r2SCAN with half a core hole gives an O atom (neighbours Ga at 1.80 Å (which has 4 O), Ga at 1.82 Å (4 O), In at 2.20 Å (6 O); 2.54 Å from the defect) at an O vacancy (charge +2; the missing O was bonded to 1 In and 2 Ga; nearest metals Ga at 2.6 Å, In at 2.7 Å, In at 2.9 Å, Ga at 2.9 Å and Ga at 3.5 Å) in a-In-Ga-O (cation ratio In:Ga = 2:1) (1 eV broadening, energy scale calibrated to ZnO's measured peak) (remark: not checked against measurements; a learned potential made the glass; includes a lasting rearrangement of the glass) a cross section at the 1st of 3 maxima in the O K-edge NEXAFS spectrum of 0.93 Mb, an O K-edge XANES peak height (absolute cross section, 2nd of 3 peaks) of 0.98 Mb and a σ_abs at the 3rd of 3 O K-edge peaks of 1.15 Mb.

r2SCAN molecular dynamics predicts that a recoiling O atom in HfO2 (monoclinic baddeleyite structure, axes a < b < c, β = 99°, bonded to 4 Hf, 192-atom cell at 0 K, kicked along [1 0.58 -0.25], 31° from pointing at a bonded neighbour, on a line that passes 1.0 Å from the O atom 2.8 Å ahead) (remark: this method missed its lab check in oxides; from the kinematics of one head-on collision with a free atom) has a threshold H ion energy for any lasting displacement damage of 153 eV, a threshold He ion energy for any lasting displacement damage of 53.4 eV, a threshold B ion energy for any lasting displacement damage of 35.5 eV, a threshold F ion energy for any lasting displacement damage of 34.5 eV, a threshold Ar ion energy for any lasting displacement damage of 41.9 eV and a threshold As ion energy for any lasting displacement damage of 59.0 eV.